Simulation summary

Compound  Space group  System  Method  Remark  Result
amorphous InGaZnO₄  -  O atom (bonded to 1 In, 1 Ga and 1 Zn; 2.93 Å from the defect) at interstitial H (charge -1; as H on metal; nearest metals Ga at 1.7 Å, Zn at 1.8 Å, Ga at 2.9 Å, Zn at 2.9 Å and Ga at 3.2 Å)  LAK on r²SCAN geometries  such values missed their lab check; a learned potential made the glass; usually not the lowest form at this charge  nuclear quadrupole coupling constant C_Q of ¹⁷O 5.43 MHz
α-quartz SiO2  P3221  B on Si's site next to interstitial H, charge +1, spin 1/2, about C1 symmetry, nucleus: O with 1 B at 1.41 Å and 1 Si at 1.65 Å, 2.24 Å from the atom with the most spin  r²SCAN on HSE06 geometries  HSE06, which gave the structure, may spread the hole too far; in a test radical the isotropic part was over 25% off the all-electron value  a_iso(¹⁷O) -35.6 MHz; anisotropic ¹⁷O hyperfine coupling constant b (A∥ = a + 2b) -49.2 MHz